formula, space group, system, functional, remark, "surface binding energy per adsorbed N atom with respect to ½ N2 (negative if favourable, not ZPE-corrected) [eV]"
molybdenum silicide MoSi2, I4/mmm, "unsupported (101) film with a thickness of 1.19 nm, made, 12 atomic layers, both faces Si-terminated and cut 0.99 Å above the next Mo layer, with 7.4 N atoms/nm² adsorbed in an ordered layer on the top face", r2SCAN, not checked against measurements; partly reconstructed from the ideal cut, -0.53